Calculated properties

| Crystal | Case | Functional | Remark | Mean length of the bonds involved in the stretch [Å] |
|---|---|---|---|---|
| β-Si3N4(0001) (NH2: 6.0 nm⁻², NH: 6.0 nm⁻²) | band of the C-H stretch of CH3 bonded to N (the highest in wavenumber of 3 such; one mode per cell) at the reacting site after the step N-H* + SiMe2(NMe2)2 → N-SiMe(NMe2)2* + CH4, 1.5 nm² cell | rev-vdW-DF2 | the product may have lower forms | 1.097 |
| (101) surface of α-cristobalite SiO2 with 4.9 Q³ silanols/nm² | band of the Si-I stretch of I bonded to Si (mixed with the skeletal bend at SiH2 bonded to I and O; one mode per cell) at the reacting site before the step O-SiH2I* + H2O → O-SiH2(OH)* + HI (earlier: SiH2I2 binds at O-H and loses I as HI), 1.6 nm² cell | DFT (PBEsol) | - | 2.470 |
| Si(100)-(2×1), with one OH and one H on each dimer, and every OH on the same side of the row | band of the O-H stretch of OH bonded to Si (one mode per cell) at the reacting site after the step O-H* + MoO2Cl2 → O-MoO2Cl* + HCl, 1.2 nm² cell | DFT (PBEsol) | the product may have lower forms | 0.974 |
| OH/H-terminated Ge(100)-(2×1) (one of each per dimer, all OH on the same side of the dimer row) | band of the Ge-H stretch of GeH bonded to three Ge (4 modes per cell), 1.3 nm² cell | rev-vdW-DF2 | - | 1.555 |
| hydroxylated monoclinic HfO2(-111), with 2.3 terminal OH and 2.3 bridging OH per nm² | band of the O-H stretch of OH bonded to Hf (one mode per cell) at the reacting site after the step (O)2HfCl2* + H2O → (O)2HfCl(OH)* + HCl (earlier: HfCl4 binds at O-H and loses Cl as HCl, then the grafted group loses Cl as HCl to another O-H), 1.3 nm² cell | DFT (PBEsol) | the product may have lower forms | 0.972 |
| hydroxylated α-Al2O3(0001) with a bridging OH density of 15.3 nm⁻² | band of the O-H stretch of hydrogen-bonded OH bonded to two Al and Hf (2 modes per cell) at the reacting site after the step O-H* + HfCl4 → O-HfCl3* + HCl, 1.4 nm² cell | rev-vdW-DF2 | the product may have lower forms | 1.000 |